First-principles data

| Compound | Space group | System | Functional | Remark | Result |
|---|---|---|---|---|---|
| Si(100)-(2×1):H with H–Si–Si–H dimers | - | Ta atom (in a molecule with no bond to the surface; bonded to 5 N) of intact adsorbed Ta(NMe2)5, adsorbate coverage of 0.85 per nm² | r2SCAN on r2SCAN+rVV10 geometries | - | Bader charge of Ta (ground state) 2.56 e; Bader charge of Ta (with the core hole, counting its charge) 2.26 e; adsorbate's gain of Bader electrons with the core hole (which overstates the charge transfer) 0.10 |
| gas-phase reaction Co(tmeda)Cl2 + SiH2Cl2 → CoH(tmeda)Cl + SiHCl3 | - | tmeda: tetramethylethylenediamine | PW6B95-D3(BJ)//ωB97X-D3(BJ) | not checked against measurements; the saddle lies below the separated products | activation enthalpy at 298 K (from separated reactants, quartet path) 56.8 kJ/mol |
| amorphous In-Zn oxide (In:Zn = 5:1) | - | O atom (neighbours Zn at 1.88 Å (which has 4 O), In at 2.02 Å (5 O), In at 2.08 Å (6 O); 3.49 Å from the defect) at an O vacancy (charge +2; the missing O was bonded to 4 In; nearest metals In at 2.3 Å, In at 2.7 Å, In at 2.7 Å, In at 2.9 Å and In at 3.5 Å) | r2SCAN | such values missed their lab check; a learned potential made the glass; includes a lasting rearrangement of the glass | quadrupole coupling C_Q of ¹⁷O 6.05 MHz; field-gradient asymmetry η 0.13 |
| reaction Mo((CH3)3CN)2(N(CH3)2)2* → Mo((CH3)3CN)2(CH3NCH2)(N(CH3)2)* + H* on Mo/Si-terminated tetragonal MoSi2(110) | - | - | r2SCAN+rVV10//rev-vdW-DF2 | the same calculation in rev-vdW-DF2 missed its lab check | activation barrier from the adsorbed reactant 0.42 eV; energy of the transition state relative to the gas-phase reactant -2.89 eV |
| anatase TiO2 with 2 Zn for Ti and 4 Sb for Ti in 12 formula units | - | lowest arrangement found, stress-free, space group Cc, the ideal anatase cell's axes a ≤ b | r2SCAN+rVV10 | not checked against measurements | lattice constant a 3.841 Å; lattice constant b 3.850 Å; lattice constant c 9.780 Å; volume per formula unit 36.16 Å³ |
| sapphire (Al2O3) | - | substitutional F impurity at the O site adjacent to a substitutional Y impurity at the Al site (FO–YAl), ground-state structure at each charge state q | HSE06 | its two charges lie on unlike sites or axes; not checked against measurements | transition level above the valence band top at a hydrostatic volume change of -1.5% (+1/-1) 7.067 eV; transition level above the valence band top at a hydrostatic volume change of +1.5% (+1/-1) 6.959 eV; transition level above the valence band top at +2% biaxial strain in the (001) plane (+1/-1) 6.657 eV; transition level above the valence band top at -1% strain under uniaxial stress along [100] in the most favourable orientation (+1/-1) 7.010 eV; transition level above the valence band top at +1% strain under uniaxial stress along [100] in the most favourable orientation (+1/-1) 6.936 eV |
| H/Rh(211) (stepped surface) | - | least strongly bound atom of the H adlayer (15.5 nm⁻², 11 per cell), lowest-energy site, other adatoms remaining on the surface | rev-vdW-DF2 | - | largest displacement of a host atom (in the cell, from all its H atoms together) 0.10 Å; strain energy of the host lattice (in the cell, from all its H atoms together) 0.24 eV |
| HCl-exposed β-Si3N4(0001) with 6.0 OH/nm² and 6.0 NH/nm², after 5.3 HCl/nm² had adsorbed | - | 1.50 nm² supercell | r2SCAN+rVV10 | a rebuilt layer, which a real surface needn't reach; from a provisional projection; the starting surface has a lower form | mean ICOHP of the intact back bonds to Si before the modification (surface N bonded to 1 H of the added atoms) -8.28 eV; mean ICOHP of the intact back bonds to Si after the modification (surface N bonded to 1 H of the added atoms) -7.06 eV |
| amorphous Ga2O3 | - | Ga atom (neighbours O at 1.82, 1.85, 1.85 and 1.91 Å; nearest metal Ga at 2.87 Å; 2.93 Å from the defect) at an O vacancy (charge +2; the missing O was bonded to 2 Ga; nearest metals Ga at 2.5 Å, Ga at 2.9 Å, Ga at 3.2 Å, Ga at 3.4 Å and Ga at 3.6 Å) | r2SCAN | such values missed their lab check; a learned potential made the glass; includes a lasting rearrangement of the glass | quadrupole coupling C_Q of ⁷¹Ga 26.6 MHz; field-gradient asymmetry η 0.76 |
| P on the Ti site at the (101) twin boundary in C54 TiSi2 | - | substituting on the most open Ti site, one solute atom per 0.80 nm², with a the shortest axis and c the longest | r2SCAN | not checked against measurements | segregation energy from a substitutional site in bulk TiSi2 (negative if bound) -0.56 eV |
| reaction Si2H6* + F* → SiH3SiH2* + HF* on Ru/Si-terminated CsCl-type RuSi(110) precovered with 12.3 F per nm² | - | supercell area of 0.97 nm² | rev-vdW-DF2 | this method missed its lab check on clean surfaces' barriers; the layer has a lower arrangement that the search missed; the surface itself rearranges; the layer rearranges into a lower form than its reference; may include a further rebuilding of the surface; only an estimate, as no saddle converged; it binds differently on the clean surface | energy of the transition state less that on the clean surface, both relative to the gas 2.64 eV |
| the aqueous oxidation of the Si-H bond of Si(GeH3)(SiH3)2-H (a cluster model of SiGe) by peracetic acid | - | 3 further explicit waters, etchant at 1 mol/L, one-step oxidation | r2SCAN-D4/SMD//B3LYP-D4 | this method missed its lab check; another saddle is lower in this method | Gibbs energy barrier at 25 °C (largest rise from the reactants or any minimum reached first) 95.3 kJ/mol; log10 of the Eyring rate per bond in s⁻¹ (25 °C, 1 mol/L of etchant) -3.9 |
| hydroxylated wurtzite ZnO(0001), with 5.6 bridging OH per nm² | - | O atom (in C3H9O3Sn; bonded to C and Sn; one of 2 alike) of the adsorbed product of the step O-H* + Sn(OMe)4 → O-Sn(OMe)3* + MeOH, coverage 0.92 per nm² | r2SCAN ΔSCF on r2SCAN+rVV10 geometries | not checked against measurements; the slab has an unscreened polarization field; the product may have lower forms | core-level O 1s binding-energy shift (relative to O bonded to C and Sn in gaseous Sn(OMe)4) -3.13 eV; initial-state part of the O 1s shift (relative to O bonded to C and Sn in gaseous Sn(OMe)4) -1.95 eV; final-state (screening) part of the O 1s shift (relative to O bonded to C and Sn in gaseous Sn(OMe)4) -1.18 eV |
| amorphous In-Zn-O with In:Zn = 1:5 | - | O atom (bonded to 4 Zn; 3.09 Å from the defect) at an O vacancy with one H 2.2 Å away (charge -1; as H on metal; the missing O was bonded to 4 Zn; the metals nearest to the vacant site are Zn at 1.6 Å, Zn at 1.6 Å, Zn at 1.9 Å, Zn at 2.3 Å and Zn at 3.4 Å) | r2SCAN | such values missed their lab check; a learned potential made the glass; it may ionize in a larger cell; metals trap two of the electrons, and in HSE06 such forms are almost never as stable as charge +1 | quadrupole coupling C_Q of ¹⁷O 1.79 MHz; field-gradient asymmetry η 0.67 |
| Au(111) surface carrying 6.9 adsorbed chlorine atoms per nm², with no termination before adsorption | - | 0.87 nm² supercell | r2SCAN+rVV10 | a rebuilt layer, which a real surface needn't reach | mean Bader charge before the modification (lifted surface Au bonded to 2 Cl of the added atoms) -0.04 e; mean Bader charge after the modification (lifted surface Au bonded to 2 Cl of the added atoms) 0.40 e; mean length of the intact back bonds to Au before the modification (lifted surface Au bonded to 2 Cl of the added atoms) 2.899 Å; mean length of the intact back bonds to Au after the modification (lifted surface Au bonded to 2 Cl of the added atoms) 3.013 Å |
| gaseous Fe(OAc)3 | - | name: tris(acetato)iron | binary-encounter-Bethe (BEB) theory on Hartree-Fock orbitals with an ωB97M-V threshold | not checked against measurements | electron-impact ionization rate coefficient (Maxwellian electrons, kT = 2 eV) 1.6e-16 m³/s; electron-impact ionization rate coefficient (Maxwellian electrons, kT = 3 eV) 1.9e-15 m³/s; electron-impact ionization rate coefficient (Maxwellian electrons, kT = 5 eV) 1.7e-14 m³/s; electron-impact ionization rate coefficient (Maxwellian electrons, kT = 10 eV) 1.1e-13 m³/s |
| substitutional Ge on the Zr site in amorphous Ru50Zr50 | - | site average | PBEsol on r2SCAN geometries | not checked against measurements; a learned potential made the glass; only 1 site gave a value; sites were chosen for an easy hop of the host's atom | binding energy to a neighbouring Zr vacancy (positive if they attract) 0.13 eV; barrier to hop into a neighbouring Zr vacancy 0.25 eV |
| amorphous In-Ga oxide (In:Ga = 1:1) | - | O atom (bonded to 1 In and 2 Ga; 2.67 Å from the defect) at an O vacancy (charge 0; the missing O was bonded to 1 In and 2 Ga; nearest metals In at 1.5 Å, Ga at 1.8 Å, Ga at 2.5 Å, Ga at 3.0 Å and Ga at 3.6 Å) | LAK on r2SCAN geometries | such values missed their lab check; a learned potential made the glass | quadrupole coupling C_Q of ¹⁷O 5.56 MHz |
| Al0.25Ga0.75N with Si3N4 films on its polar faces | - | Si atom (bonded to 1 H at 1.42 Å and 3 N at 1.75 to 1.78 Å; bonded to the added H; 5.7 Å into the amorphous Si3N4 from the interface at the metal face (0001) of Al0.25Ga0.75N) at interstitial H (charge -1; 5.4 Å into the amorphous Si3N4 from the interface at the N face (000-1) of Al0.25Ga0.75N) in a stack | r2SCAN ΔSCF on HSE06 geometries | atoms' shifts narrowly missed their lab check; one small model of the interface; includes a wider rearrangement of the stack; the frozen core made Si's shifts 12% too large in test molecules | core-level Si 2p binding-energy shift (relative to the same atom without the defect) -1.35 eV |
| baddeleyite-type HfO2 | - | substitutional Lu impurity at the Hf site adjacent to a substitutional Ti impurity at the Hf site (LuHf–TiHf), charge +1, spin 1, about C1 symmetry, nucleus: Hf with 7 O at 2.03 to 2.21 Å, 4.46 Å from the atom with the most spin | HSE06 | - | net spin on the atom (in its Voronoi cell) -0.015 electrons; net s spin on the atom (in its PAW sphere) -0.001 electrons; net p spin on the atom (in its PAW sphere) -0.001 electrons; net d spin on the atom (in its PAW sphere) -0.015 electrons |
| NbC | Fm-3m, cubic | substitutional vanadium impurity at the Nb site | RPBE on r2SCAN geometries | - | magnetic moment of V 0 μB |
| GaN with SiO2 films on its polar faces | - | O atom (bonded to 2 Si at 1.60 to 1.64 Å with an angle of 156°; 2.4 Å from the defect's centre; 1.5 Å into the amorphous SiO2 from the interface at the N face (000-1) of GaN) at interstitial H (charge +1; 0.1 Å into the amorphous SiO2 from the interface at the N face (000-1) of GaN) in a stack | PBEsol ΔSCF on HSE06 geometries | atoms' shifts narrowly missed their lab check; one small model of the interface | core-level O 1s binding-energy shift (relative to the mean line inside the amorphous SiO2 without the defect) 0.97 eV; initial-state part of the O 1s shift (relative to the mean line inside the amorphous SiO2 without the defect) 1.46 eV; final-state (screening) part of the O 1s shift (relative to the mean line inside the amorphous SiO2 without the defect) -0.49 eV |
| MgO | - | substitutional Ti impurity at the Mg site (TiMg), charge 0, spin 1, about C2h symmetry, nucleus: O with 5 Mg at 2.07 to 2.12 Å and 1 Ti at 2.14 Å, 2.14 Å from the atom with the most spin, mean of 4 alike | r2SCAN on HSE06 geometries | - | quadrupole coupling eQVzz/h of ¹⁷O 0.51 MHz; net spin on the atom (in its Voronoi cell) 0.034 electrons |
| unimolecular decomposition of VCl3(NiPr2)(g) to VCl2(NiPr2)(g) and Cl(g) | - | - | r2SCAN-D4//ωB97X-D3(BJ) | not checked against measurements | bond dissociation energy at 0 K 3.69 eV |